DFT results

We ran r²SCAN+D4 on beta-Zn2(SeO3)Cl2 and found that its calculated density is 3.72 g/cm3 and its energy relative to competing phases is 1 meV/atom. In the lab, Zn2(SeO3)Cl2 (sophiite, Pccn) shows a density of 3.64 g/cm³ (from X-ray cell). When Na2VBr2Cl2 in Cmmm is calculated with r²SCAN+U+rVV10, the calculated density is 3.16 g/cm3 and the energy relative to competing phases is 13 meV/atom. When CsHICl in Pbcm is calculated with r²SCAN+rVV10, the calculated density is 3.51 g/cm3, the energy relative to competing phases is 16 meV/atom and the atomisation energy per atom is 2.69 eV/atom. We ran r²SCAN+D4 on BN in P-6m2 and found that its calculated density is 2.32 g/cm3 and its energy relative to competing phases is -1247 meV/atom. As measured, BN (cubic, zincblende, F-43m) has a density of 3.48 g/cm³ (theoretical density).